Calculated properties

We ran r2SCAN molecular dynamics on one impact of a neutral 15 eV He atom on clean W(100) surface (incident along the normal, on a line that passes 0.42 Å from W at the top and 1.76 Å from W 1.5 Å below the top, slab at 0 K, depths below the host's highest atom, negative above it) (remark: one trajectory, not a mean) and found that its kinetic energy of the slab (at 0.5 fs) is 0.00 eV, its kinetic energy of the slab (at 2.9 fs) is 0.00 eV, its kinetic energy of the slab (at 5.3 fs) is 0.00 eV, its kinetic energy of the slab (at 7.8 fs) is 0.00 eV, its kinetic energy of the slab (at 10.5 fs) is 0.19 eV and its kinetic energy of the slab (at 11.9 fs) is 0.64 eV. When one impact of a neutral 4 eV Xe atom on clean Pt(111) surface (incident at 45° from the normal, on a line that passes 1.84 Å from Pt at the top and 1.91 Å from Pt at the top, slab at 0 K, depths below the host's highest atom, negative above it) is calculated with r2SCAN molecular dynamics (remark: one trajectory, not a mean), the kinetic energy of the slab (at 1.3 fs) is 0.00 eV, the kinetic energy of the slab (at 27.2 fs) is 0.00 eV, the kinetic energy of the slab (at 53.7 fs) is 0.00 eV, the kinetic energy of the slab (at 80.2 fs) is 0.00 eV, the kinetic energy of the slab (at 107.4 fs) is 0.01 eV and the kinetic energy of the slab (at 136.7 fs) is 0.16 eV.